We ran r2SCAN on zinc-blende indium antimonide and found that its lattice constant a is 6.558 Å, its density is 5.571 g/cm³, its mean distance to the nearest neighbour is 2.840 Å and its shortest distance between two atoms is 2.840 Å. When it is measured, a = 6.479 Å (zincblende) and the density is 5.77 g/cm³ (300 K).